At the DD-PBE0 on HSE06 geometries level, a nearest-neighbor Sn_Hf–Cu_i pair in monoclinic HfO2 (P2_1/c) (charge 0, spin 1/2, about C1 symmetry, nucleus: O with 2 Hf at 2.02 to 2.10 Å and 1 Sn at 2.15 Å, 2.15 Å from the atom with the most spin) (remark: this charge is never the stable one) shows a ¹⁷O Fermi contact term of -83.9 MHz, a ¹⁷O anisotropic HFCC A_aniso (A∥ = A_iso + 2A_aniso) of -12.3 MHz, a nuclear quadrupole coupling constant of ¹⁷O of 1.83 MHz and a ∫(ρ↑ − ρ↓) dV over the atom's Voronoi cell of 0.079 electrons.

According to DD-PBE0 on HSE06 geometries, a nearest-neighbor La_Zr–Y_Zr pair in monoclinic O2Zr (P2_1/c) (charge -1, spin 1/2, about C1 symmetry, nucleus: O with 3 Zr at 2.14 to 2.25 Å and 1 La at 2.42 Å, 4.44 Å from the atom with the most spin) (remark: this charge is never the stable one) has a ¹⁷O Fermi contact term of -3.15 MHz, a ¹⁷O anisotropic HFCC A_aniso (A∥ = A_iso + 2A_aniso) of -2.14 MHz, a nuclear quadrupole coupling constant of ¹⁷O of 0.89 MHz and a ∫(ρ↑ − ρ↓) dV over the atom's Voronoi cell of 0.012 electrons.

According to DD-PBE0 on HSE06 geometries, a vanadium-for-Al substitution in α-Al2O3 (charge +1, spin 1/2, about C1 symmetry, nucleus: O with 1 V at 1.80 Å and 3 Al at 1.91 to 2.07 Å, 1.8 Å from the atom with the most spin) has a ¹⁷O Fermi contact term of 5.95 MHz, a ¹⁷O anisotropic HFCC A_aniso (A∥ = A_iso + 2A_aniso) of 0.91 MHz, a nuclear quadrupole coupling constant of ¹⁷O of 1.82 MHz and a ∫(ρ↑ − ρ↓) dV over the atom's Voronoi cell of -0.025 electrons.